Simulation summary

formula & case & method & net adsorbate charge (Bader partitioning of the electron density) [e] & ΔΦ (after minus before adsorption) [eV] & maximum harmonic vibrational wavenumber of the adsorbate [cm⁻¹] \\
\hline
atomic O adsorbed on Mo(110) precovered with 1.1 PhMe per nm² & 1.75 nm² surface supercell & rev-vdW-DF2 & -1.10 & 0.01 & 481 \\